Calculated properties

| Formula | Symmetry | System | Method | Remark | Defect formation enthalpy ΔHf [eV] |
|---|---|---|---|---|---|
| PdNi | R-3m, No. 166 | neutral palladium vacancy, Ni-rich environment, 32 atoms per supercell | PET-OMat-S (machine-learned potential) | - | 1.53 |
| MgSc2S4 | Fd-3m | neutral Sc-on-Mg antisite, 28-atom cell, from the pure elements | LDA | doubtful: the cell isn't fully relaxed | -0.74 |
| ScBiO2Te | Fmm2, No. 42 | neutral bismuth on the scandium site, -2% biaxial strain in the (110) plane of the ordered structure, 25-atom supercell, referenced to the pure elements | MACE-MPA-0+D3(BJ) (machine-learned potential) | - | 4.77 |
| InAlS3 | P63/mmc, No. 194 | neutral indium vacancy, supercell size: 30 atoms, reference: pure elements | PBE | doubtful: it includes the strain energy of another functional's geometry | 4.49 |